DFT results

amorphous In2O3, In atom (bonded to 5 O; to 6 O without the defect; 2.54 Å from the defect) at an O vacancy (charge +2; the missing O was bonded to 4 In; nearest metals In at 2.3 Å, In at 2.5 Å, In at 2.5 Å, In at 2.6 Å and In at 3.1 Å) by r2SCAN meta-GGA (remark: not checked against measurements; a learned potential made the glass; without the cell's charged background, about 0.2 eV higher per unit of positive charge; with the core hole its sign may differ) → ΔEB(In 1s, initial state) with respect to the pristine-film In average 0.14 eV, change in the atom's initial-state In 1s binding energy on introducing the defect 0.51 eV
monoclinic HfO2 (space group P21/c), Ru_i, charge +1, spin 1/2, about Ci symmetry, nucleus: O with 4 Hf at 2.13 to 2.28 Å, 3.37 Å from the atom with the most spin, mean of 2 alike by PBEsol on HSE06 geometries → ¹⁷O A_iso -1.30 MHz, oxygen-17 anisotropic hyperfine constant b, defined by A∥ = a + 2b -0.72 MHz, e²qQ/h for ¹⁷O -0.66 MHz, Voronoi spin population of the atom 0.004 electrons
bare Co(0001), ordered monolayer of the sulfonic acid C4H10O3S (R-SO3H → RSO3* + ½ H2, R = butyl), 3.17 molecules per nm², 1 per cell by BEEF-vdW on rev-vdW-DF2 geometries (remark: this kind of calculation missed its lab check; such changes were mostly too negative) → work function change upon coating -1.95 eV
HfO2/SiO2 bilayer on (110) silicon, Si atom (bonded to 3 Si at 2.31 to 2.33 Å; 0.0 Å from the defect's centre; 0.8 Å into the Si from the Si/SiO2 interface at the channel's upper face) at a Si dangling bond (backed by three Si, a centre of the Pb family) (charge 0; spin moment 1 μB; 0.8 Å into the Si from the Si/SiO2 interface at the channel's upper face) in a stack by HSE06 hybrid DFT (remark: one small model of the interface) → Si IAO charge (ground state) -0.10 e